First-principles data

One impact of a neutral 25 eV Ar atom on α-cristobalite SiO2(101) slab with 4.9 Si–H units per nm² (perpendicular incidence, path 0.66 Å from H lying 0.8 Å above the top and 1.16 Å from Si lying 0.5 Å below the top, slab temperature 0 K) was studied in r²SCAN molecular dynamics (remark: one trajectory, not a mean), where its max. Ar depth relative to the highest host atom (positive below, negative above) equals 0.40 angstrom, its shortest distance reached between the projectile and any hydrogen atom equals 1.46 angstrom, its shortest distance reached between the projectile and any oxygen atom equals 1.86 angstrom and its shortest distance reached between the projectile and any silicon atom equals 1.81 angstrom.